Simulation summary

## low-density amorphous InGaZnO4 (5.53 g/cm³), O atom (neighbours In at 2.04 Å (which has 4 O), In at 2.13 Å (5 O), In at 2.16 Å (6 O)), pristine, quenched model 7
LAK ΔSCF on r²SCAN geometries results
remark: not checked against measurements; a learned potential made the glass
XPS chemical shift ΔE_b of the O 1s level relative to its mean in the defect-free film: -0.33 eV